First-principles data

[r2SCAN meta-GGA] V6MnFe3(10-11) surface (space group R-3m, No. 166): surface energy = 2.69 J/m2
[HSE06 hybrid DFT] ScSbSe3 (space group P63/m), carriers: electrons: least vertical distance from the electrons' band to the next, near its edge, in HSE06, up to 5 eV = 0.01 eV, limited density-of-states mass of the electrons in HSE06 = 1.21 mₑ
[HSE06 hybrid DFT] BiMgSeI3 (space group P3m1): calculated least direct gap = 2.34 eV
[HSE06 hybrid DFT] GaSiSe (space group R-3m): calculated least direct gap = 1.59 eV
[r²SCAN+rVV10] Th3O4S (space group R-3m), (10-14) surface: ionization energy = 2.09 eV
[HSE06 hybrid DFT] Ge3SiO8 (space group Cmmm): energy of formation = -1.94 eV/atom
[r2SCAN meta-GGA] TiTa2O4N2 (space group P4_2/mnm, No. 136): bulk modulus = 254 GPa
[r2SCAN meta-GGA] Sc3Sb2Te (space group Cmcm, No. 63): net moment = 0.00 μB/atom
[r2SCAN meta-GGA] TaNb2HO3(201) surface (space group P4/mmm, No. 123): work function = 3.86 eV
[Boltzmann equation in PET-MAD, on a structure that the potential relaxed and DFT didn't] KHf2Ni2BiSb2 (space group P3m1, No. 156), temperature: 300: mean lattice thermal conductivity at 300 K by the Boltzmann equation in a learned potential = 3.43 W/(m K), lattice thermal conductivity in its best direction at 300 K by the Boltzmann equation in a learned potential = 4.74 W/(m K), lattice thermal conductivity in its worst direction at 300 K by the Boltzmann equation in a learned potential = 0.81 W/(m K), ratio of the best direction's lattice thermal conductivity to the worst's at 300 K by the Boltzmann equation in a learned potential = 5.87, mean lattice thermal conductivity with one isotope of each element at 300 K by the Boltzmann equation in a learned potential = 3.46 W/(m K), mean width of the phonons, as a share of their frequency, at 300 K by the Boltzmann equation in a learned potential = 1.00 %
[r²SCAN, from the optical spectrum] Hf4CN3 (space group Pm-3m, No. 221): plasma energy of the free electrons = 7.52 eV
[HSE06 hybrid DFT] ordered W0.5Mo0.5O2 (space group P-1, No. 2): energy of formation = -1.93 eV/atom
[optB86b-vdW] Ba16CuZn3Ga4N16 (space group Pmmm, No. 47): volume = 22.0 Å³/atom
[r2SCAN meta-GGA] Ni2RhIr2 (space group Immm): mean ε2 of the transitions between bands from 800 to 2500 nm = 95.9, mean absorption of a small sphere in water from 700 to 1350 nm = 2.0 μm² per μm³, mean absorption of a small sphere in water from 400 to 700 nm = 8.1 μm² per μm³
[r2SCAN meta-GGA] CaTmS2 (space group Fd-3m, No. 227): width of the clear window above the lowest plasmon = 1.81 eV, width of the hyperbolic range of photon energy = 0.00 eV, chroma C* = 67, lightness L* = 57, redness a* = 38, yellowness b* = 55
[HSE06 hybrid DFT] CsNbMoTe4 (space group Pbcm, No. 57): net moment = 0.00 μB/atom
[an optimally tuned hybrid (PBE-based)] C (space group Immm, No. 71): calculated excess of the least direct gap over the band gap, by the optimally tuned hybrid = 0.19 eV, tuned share of exact exchange at short range = 23.2 %, spread of the Wannier function that it's tuned on = 1.86 Å²
[r2SCAN meta-GGA] TiMnCoGe (space group F-43m, No. 216): volume = 12.0 Å³/atom
[r²SCAN+U] MnPdPt2O6 (space group Cccm, No. 66): volume = 11.4 Å³/atom
[r²SCAN for the defects, against the other code's G0W0 band edges] cubic Y2O3: p-type doping limit above G0W0's valence-band top = 1.21 eV, n-type doping limit below G0W0's conduction-band bottom = 0.00 eV
[r2SCAN meta-GGA] Ba2In2O4(O2) (space group Amm2): net moment = 0.00 μB/atom
[r²SCAN+rVV10] ordered Mg0.75Cd0.25Po (space group P-3m1, No. 164): volume = 28.9 Å³/atom
[r2SCAN meta-GGA] CsHf2Zr4As4Te4 (space group P2/m, No. 10): plasma frequency along a = 3.21 eV, plasma frequency along b = 3.41 eV, plasma frequency along c = 0.48 eV, ratio of the middle to the lowest plasma frequency = 10.7
[G0W0 from r²SCAN] Ta5Ge3 (space group I4/mcm, No. 140): lifetime of electrons at 2 eV by G0W0 = 9.3 fs, inelastic mean free path of electrons at 2 eV by G0W0 = 2.5 nm, inelastic mean free path of electrons at 5 eV by G0W0 = 0.6 nm, lifetime of holes at 2 eV by G0W0 = 14.4 fs, inelastic mean free path of holes at 2 eV by G0W0 = 2.8 nm
[r²SCAN+rVV10] WFeSi (space group F-43m, No. 216): net moment = 0.00 μB/atom
[HSE06 hybrid DFT] LaGa(BO3)2 (space group R-3): calculated least direct gap = 7.07 eV, calculated band gap with spin-orbit coupling = 6.75 eV
[r²SCAN+U] Na4MgFe3(PO4)4 (space group P-1, No. 2) (remark: without LO-TO splitting): top optical phonon = 1124 cm-1
[r2SCAN meta-GGA] Mn3AsN (space group P-4m2, No. 115): shear modulus = 47 GPa, Young's modulus = 121 GPa
[the Bethe-Salpeter equation (on r²SCAN's bands)] beta-SeO2 (space group Pmc21): binding energy of the lowest singlet exciton by the Bethe-Salpeter equation = 1.339 eV, height of the first bright exciton above the lowest singlet = 0.000 meV, separation of the lowest singlet from the first that isn't dark = 0.000 meV, total oscillator strength of the first bright exciton = 3.57 per nm³, best-polarised oscillator strength of the first bright exciton = 10.7 per nm³, height of the lowest singlet exciton above the lowest triplet = 522.3 meV
[r²SCAN+rVV10] BaZnSiO4 (space group P6_3, No. 173): density = 4.76 g/cm³, cohesive energy = 5.71 eV/atom
[r2SCAN meta-GGA] Tb2Fe3Al(10-10) surface (space group P6_3/mmc, No. 194): surface energy = 1.32 J/m2
[r²SCAN+U] LaCr3O6 (space group Pnma, No. 62) (remark: the crystal is unstable): energy given off in reacting with ice = 0.74 eV per molecule